{"compound": "*CH3CH2I → *CH2CH2I + *H on Mo(110) predosed with bromine to 5.3 atoms nm⁻²", "system": "1.12 nm² cell", "method": "r2SCAN+rVV10//rev-vdW-DF2", "remark": "the same calculation in rev-vdW-DF2 missed its lab check on clean surfaces' barriers; the layer rearranges into a higher form than its reference, and a lower one may exist; any barrier to entering the layer is left out; the saddle is mainly another motion than the bond's breaking; further bonds break past the saddle", "transition-state energy relative to the gas-phase reactant [eV]": -0.60}